Computed values

Compound  Space group  Case  Functional  Remark  ¹¹⁵In isotropic hyperfine constant [MHz]  Axial hyperfine parameter b for indium-115 (with A∥ = a + 2b) [MHz]
bixbyite In2O3  Ia-3  Ga on In's site next to Mg on In's site, charge 0, spin 1/2, on the In site with 6 O at a mean 2.18 Å and the In site with 6 O at a mean 2.19 Å, about C1 symmetry, nucleus: In with 6 O at 2.18 to 2.20 Å, 3.78 Å from the atom with the most spin  hybrid DFT (HSE06)  a lower, rearranged state exists; the isotropic part lacks core polarization  -26.6  -0.52
zinc-blende InP  F-43m  N on P's site next to a vacancy of P, charge 0, spin 1/2, about C1 symmetry, nucleus: In with 1 N at 2.23 Å and 3 P at 2.58 to 2.59 Å, 3.72 Å from the atom with the most spin  PBEsol on HSE06 geometries  this charge is never the stable one; the isotropic part lacks core polarization  228  8.20